Computed values

CsDySiS4 [P212121], (100) surface / r2SCAN+rVV10 / surface energy 0.3 J/m2
LuCl [P-6m2, #187], temperature: 300 / Boltzmann equation in PET-MAD, on a structure that the potential relaxed and DFT didn't / mean width of the phonons, as a share of their frequency, at 300 K by the Boltzmann equation in a learned potential 14.49 %
YO2H [P21/m, #11], temperature: 300 / Boltzmann equation in PET-MAD, on a structure that the potential relaxed and DFT didn't / mean width of the phonons, as a share of their frequency, at 300 K by the Boltzmann equation in a learned potential 49.74 %
Y8Pt8O27 [Pmm2], (101) surface / r2SCAN (remark: may be polar) / surface energy 1.6 J/m2
LiAgIn2Te4 [I-4, #82] / r2SCAN / bulk modulus 32 GPa
Be2GaC [R-3m, #166] / r2SCAN / density 3.83 g/cm³ / cohesive energy 4.48 eV/atom / states at Fermi level 0.249 per eV per atom
WO3 [P31m] / r2SCAN / lowest optical vibration 78 cm⁻¹ / width of negative permittivity between 770 and 1250 cm⁻¹ 141 cm⁻¹
LiSc3As2TeS [R3m, #160] / r2SCAN / density 4.44 g/cm³ / cohesive energy 4.69 eV/atom / states at Fermi level 0.126 per eV per atom
GeTe2O8 [Cc, #9], wavelength: 266, thickness: 1200, diameter: 40, bias: 3, gap: HSE06, bands: semilocal / AMSET (on r2SCAN's bands) / mobility of electrons in the photodiode 60.9 cm²/(V s) / mobility of holes in the photodiode 3.2 cm²/(V s)
Zn3Te2Se [Cc, #9] / r2SCAN+rVV10 / bulk modulus 57 GPa
MgMnF4 [P2/c, #13] / r2SCAN+U (remark: without scattering by spins) / lattice thermal conductivity along a at 300 K by the Boltzmann equation in r2SCAN+U 5.76 W/(m K) / lattice thermal conductivity along b at 300 K by the Boltzmann equation in r2SCAN+U 5.75 W/(m K) / lattice thermal conductivity along c at 300 K by the Boltzmann equation in r2SCAN+U 6.79 W/(m K) / lattice thermal conductivity in its best direction at 300 K by the Boltzmann equation in r2SCAN+U 6.81 W/(m K) / mean lattice thermal conductivity with one isotope of each element at 300 K by the Boltzmann equation in r2SCAN+U 6.11 W/(m K)
Cu6ZnAl [Fm-3m, #225] / r2SCAN / energy of formation -0.1 eV/atom
ScGa(BO3)2 [R-3, #148], temperature: 300, mass of: Ga, mass: 27.0 / Boltzmann equation in the hybrid HSE06, with Ga's mass set to 27 / share of the lattice thermal conductivity that is tunnelling between modes at 300 K by the Boltzmann equation in HSE06, with one element's mass changed 2.08 % / share of the heat-carrying phonons' scattering that is by four-phonon collisions at 300 K by the Boltzmann equation in HSE06, with one element's mass changed 3.6 % / free path beyond which half of the heat is carried at 300 K by the Boltzmann equation in HSE06, with one element's mass changed 34.0 nm / lattice thermal conductivity along a at 300 K by the Boltzmann equation in HSE06, with one element's mass changed 18.97 W/(m K) / lattice thermal conductivity along b at 300 K by the Boltzmann equation in HSE06, with one element's mass changed 18.97 W/(m K) / lattice thermal conductivity along c at 300 K by the Boltzmann equation in HSE06, with one element's mass changed 17.70 W/(m K)
TiGeO4 [I41md, #109] / HSE06 / lattice thermal conductivity in its best direction at 300 K by the Boltzmann equation in HSE06 8.67 W/(m K)
Be4Al [I4/m, #87] / r2SCAN / energy of formation 0.3 eV/atom
Ca4TlPb3 [Im-3m] / PBEsol / volume 29 Å³/atom